First-principles data

## beta-Si3N4 in P63/m, C on Si's site next to interstitial O, charge -1, spin 1/2, about C1 symmetry, nucleus: Si with 4 N at 1.71 to 1.75 Å, 1.71 Å from the atom with the most spin
PBEsol on HSE06 geometries results
remark: this charge is never the stable one; the isotropic part lacks core polarization
²⁹Si Fermi contact term: 25.7 MHz
anisotropic part b of the silicon-29 hyperfine interaction (where A∥ = a + 2b): -0.84 MHz

## 4H-carborundum, V_Si–Cl_C center, 4H polytype, charge +2, spin 3/2, on the hexagonal site of Si and the quasi-cubic site of C, about Cs symmetry, nucleus: Si with 4 C at 1.85 to 1.90 Å, 1.85 Å from the atom with the most spin, mean of 2 alike
PBEsol on HSE06 geometries results
remark: a state with opposed spins is lower; the ground state is unsure; the isotropic part lacks core polarization
²⁹Si Fermi contact term: 8.50 MHz
anisotropic part b of the silicon-29 hyperfine interaction (where A∥ = a + 2b): -0.11 MHz

## diamond cubic elemental silicon in Fd3̄m, Oᵢ–Au_Si center, charge 0, spin 1/2, about Cs symmetry, nucleus: Si with 3 Si at 2.33 to 2.36 Å and 1 Au at 2.42 Å, with the most spin, mean of 2 alike
r2SCAN on HSE06 geometries results
remark: the isotropic part lacks core polarization
²⁹Si Fermi contact term: -86.2 MHz
anisotropic part b of the silicon-29 hyperfine interaction (where A∥ = a + 2b): -21.5 MHz

## quartz (silicon dioxide) in P3₂21, point defect Nᵢ, charge 0, spin 1/2, about C1 symmetry, nucleus: Si with 4 O at 1.61 Å, 3.73 Å from the atom with the most spin
hybrid DFT (HSE06) results
remark: the isotropic part lacks core polarization
²⁹Si Fermi contact term: -0.99 MHz
anisotropic part b of the silicon-29 hyperfine interaction (where A∥ = a + 2b): -0.27 MHz

## disilicon dinitride oxide in Cmc2₁, point defect Cu_Si, charge 0, spin 3/2, about C1 symmetry, nucleus: Si with 1 O at 1.61 Å and 3 N at 1.70 to 1.75 Å, 3.11 Å from the atom with the most spin
PBEsol on HSE06 geometries results
remark: the isotropic part lacks core polarization
²⁹Si Fermi contact term: 5.22 MHz
anisotropic part b of the silicon-29 hyperfine interaction (where A∥ = a + 2b): -0.62 MHz

## zinc-blende SiGe in F-43m, C on Si's site next to a vacancy of Si, an ordered alloy, charge -1, spin 1/2, about Cs symmetry, nucleus: Si with 4 Ge at 2.39 to 2.50 Å, 4.29 Å from the atom with the most spin, mean of 2 alike
PBEsol on HSE06 geometries results
remark: the ground state is unsure; may be spin-contaminated; rough, as it's sensitive to the k-mesh; the isotropic part lacks core polarization
²⁹Si Fermi contact term: -3.38 MHz
anisotropic part b of the silicon-29 hyperfine interaction (where A∥ = a + 2b): -1.31 MHz